First-principles data

Cu2CdZrSe4 [I-42m, #121] by r2SCAN => density 5.465 g/cm³, mean distance to the nearest neighbour 2.479 Å, lattice constant a 5.859 Å, lattice constant c 11.45 Å, mean distance from the Zr site to its 4 nearest neighbours 2.557 Å
CdTe2 [Pa-3, #205] by PBEsol => density 6.762 g/cm³, mean distance to the nearest neighbour 2.838 Å, lattice constant a 7.121 Å, mean distance from the Te site to its first shell of neighbours 2.765 Å
CuAgCl2 [P4/mmm] by PBE => density 5.088 g/cm³, mean distance to the nearest neighbour 2.702 Å, lattice constant a 3.826 Å, lattice constant c 5.403 Å, mean distance from the Cu site to its 6 nearest neighbours 2.704 Å
InPb2BiO6 [Fm-3m, #225] by PBE => density 9.147 g/cm³, mean distance to the nearest neighbour 2.280 Å, lattice constant a 8.461 Å, mean distance from the In site to its 6 nearest neighbours 2.133 Å
NaLaHf2O6 [Fm-3m, #225] by r2SCAN => density 7.463 g/cm³, mean distance to the nearest neighbour 2.214 Å, mean distance from the Hf site to its 6 nearest neighbours 2.045 Å
InBAlAs3 [Cm, #8] by r2SCAN => density 4.959 g/cm³, mean distance to the nearest neighbour 2.251 Å, lattice constant a 12.95 Å, lattice constant b 3.846 Å, lattice constant c 5.632 Å, β of the conventional cell 115.7 °
ordered Sn0.25Ge0.75S [C2/m, #12] by r2SCAN => density 4.569 g/cm³, mean distance to the nearest neighbour 2.595 Å, lattice constant a 12.87 Å, lattice constant b 3.878 Å, lattice constant c 6.888 Å, β of the conventional cell 100.6 °
Ag3Cu3Al2 [Pm] by LDA => density 8.608 g/cm³, mean distance to the nearest neighbour 2.572 Å, lattice constant a 4.791 Å, lattice constant b 4.306 Å, lattice constant c 5.318 Å, β of the conventional cell 92.55 °
PdSe [F-43m, #216] by PBE => density 6.644 g/cm³, mean distance to the nearest neighbour 2.469 Å, lattice constant a 5.701 Å, shortest distance from Pd to another atom 2.469 Å; vs lab value: PdSe (P42/m): density 7.8 g/cm³
TiZn2 [I4/mmm, #139] by PBEsol => density 6.858 g/cm³, mean distance to the nearest neighbour 2.664 Å, lattice constant a 2.796 Å, lattice constant c 11.06 Å, shortest distance from Zn to another atom 2.625 Å
Hg6Sn2Se7Te [Pm] by PBEsol => density 9.137 g/cm³, mean distance to the nearest neighbour 2.826 Å, lattice constant a 9.978 Å, lattice constant b 4.103 Å, lattice constant c 9.998 Å, β of the conventional cell 109.7 °
NaCl-type TlI, biaxial ε_∥ = +0.5%, (001) plane by PBE => density 6.029 g/cm³, mean distance to the nearest neighbour 3.558 Å, shortest distance from Tl to its first shell of neighbours 3.558 Å, longest distance from Tl to its first shell of neighbours 3.581 Å, strain normal to the (001) plane -0.135 %; vs lab value: unstrained TlI (phase not stated): density 7.1 g/cm³ (one of two forms listed, form not named)